DFT results

Ag_5 on clean rutile TiO2(110), unreacted with the surface / r2SCAN+rVV10 (remark: this method missed its lab check; the heaped form may be barely stable, or a saddle; depends on the slab's thickness) / E_upright/heaped − E_flat 0.57 eV
amorphous In-Ga-Zn oxide (In:Ga:Zn = 1:1:2), O atom (bonded to 1 In, 1 Ga and 1 Zn; to 1 In, 1 Ga and 2 Zn without the defect; 1.48 Å from the defect) at interstitial H (charge -1; as a hydroxyl; nearest metals Ga at 2.3 Å, Ga at 2.4 Å, In at 2.8 Å, In at 2.8 Å and Zn at 2.9 Å) / LAK on r2SCAN geometries (remark: such values missed their lab check; a learned potential made the glass; it may ionize in a larger cell; metals trap two of the electrons, and in HSE06 such forms are almost never as stable as charge +1; includes a lasting rearrangement of the glass) / ¹⁷O quadrupolar coupling constant C_Q -3.55 MHz
a-GaZnO (Ga:Zn = 2:1), O atom (bonded to 1 Ga and 2 Zn; to 2 Ga and 2 Zn without the defect; 2.16 Å from the defect) at interstitial H (charge +1; as a hydroxyl; nearest metals Ga at 2.5 Å, Zn at 2.6 Å, Ga at 3.2 Å, Zn at 3.3 Å and Ga at 3.3 Å) / r2SCAN (remark: not checked against measurements; a learned potential made the glass; includes a lasting rearrangement of the glass; without the cell's charged background, about 0.2 eV higher per unit of positive charge; with the core hole its sign may differ) / initial-state O 1s core-level binding energy shift relative to the O average in the defect-free film 0.04 eV / initial-state O 1s core-level binding energy shift relative to the same atom in the defect-free structure -0.97 eV
low-density amorphous structure of InGaZnO4 at 4.75 grams per cubic centimetre, O vacancy with one H 3.6 Å away (charge 0; as H on metal; the missing O was bonded to 1 In, 2 Ga and 1 Zn; the metals nearest to the vacant site are Ga at 1.8 Å, Zn at 2.7 Å, Ga at 3.0 Å, Ga at 3.4 Å and Ga at 3.7 Å) / HSE06 on r2SCAN geometries (remark: not checked against measurements; a learned potential made the glass; this form is never the stable one in HSE06) / standard deviation of the complete electron paramagnetic resonance line shape from hyperfine coupling to indium, gallium and hydrogen nuclei 176.3 mT / rms width of the whole ESR spectrum from In, Ga and H hyperfine coupling with the dominant nucleus omitted 2.9 mT / spin PR (fraction of the ~170-atom supercell) 0.015